gas-phase reaction Ti(NEtMe)4 → Ti(NHMe)(NEtMe)3 + C2H4 by PBE0-D3(BJ) => imaginary frequency of the transition state (absolute value) 1033 1/cm, breaking C-H bond length in the transition state 1.703 angstrom, breaking N-C bond length in the transition state 1.529 angstrom, forming N-H bond length in the transition state 1.158 angstrom
clean Cu(111), reaction [C4H6O2]H* + RuO4 → [C4H6O2]ORuO2(OH)* at a full inhibitor layer of butanoic acid (bound by nPrCOOH → C4H7O2* + ½ H2; 6.1 per nm²), 1.48 nm² cell, gas at 10 Pa by transition-state theory on r²SCAN+rVV10 (remark: not checked against measurements; an unconfirmed saddle; the adsorbed precursor is ionized, so this holds only at about one per cell; with estimated vibrations) => k_B T² d ln k/dT for the reaction from the adsorbed state at 250 °C 1.26 eV, log10 of the attempt frequency for reaction from the adsorbed state in s⁻¹ at 250 °C 11.6, log10 of the forward rate constant from the adsorbed state (s⁻¹) at 250 °C -0.6
a Si dangling bond (backed by three Si) near the interface of Al2O3 on Si(001), 0.9 Å into the Si from interface 1, the upper (001) face of Si against Al2O3, total charge 0, reaction: Si• + H2O → Si-OH + H by r2SCAN (remark: one path at one site in one model; the bonds that change differ from those named; the released atom ends up bonded, not free; not checked against measurements) => E_TS relative to neutral DB + H2O(g) 0.10 eV, final-state energy relative to the isolated neutral dangling bond and gas-phase H2O -1.83 eV
[Au(H2O)4]³⁺(aq) + C2H3N3(aq) ⇌ [Au(C2H3N3)(H2O)3]³⁺(aq) + H2O, ligand, in any protonation state: 1,2,4-triazole by LC-ωPBE-D3(BJ)/SMD//B3LYP-D4 with no outer waters (remark: the same calculation in ωB97M-V/SMD missed its lab check; the method's mean absolute error on like measurements is 8.8 log units) => log₁₀ K_bind (25 °C) 17.5